DFT results

*HCOOH + *Br → *HCOO + *HBr on Mo(110) by RPBE//rev-vdW-DF2 -> transition-state energy relative to the separately adsorbed reactants 1.47 eV
the reaction CH2CHC(CCH)CHC* + O* → CHCHC(CCH)CHC* + OH* on Ru(10-15) by optB88-vdW//rev-vdW-DF2 (remark: the same calculation in rev-vdW-DF2 missed its lab check) -> transition-state energy relative to the separately adsorbed reactants 1.83 eV
*CH₃ + *O → *CH₂ + *OH on Rh(211) by optB88-vdW//rev-vdW-DF2 (remark: the same calculation in rev-vdW-DF2 missed its lab check) -> transition-state energy relative to the separately adsorbed reactants 1.23 eV
conversion of hexafluoroacetylacetonate and CH₃OH to hexafluoroacetylacetone (enol) and CH₃O on iridium (111) (all species adsorbed), Hhfac: hexafluoroacetylacetone (enol), hfac: hexafluoroacetylacetonate by optB88-vdW//rev-vdW-DF2 (remark: the same calculation in rev-vdW-DF2 missed its lab check; a lower minimum lies just before the saddle; the top lies below the separated reactants or products) -> transition-state energy relative to the separately adsorbed reactants 0.01 eV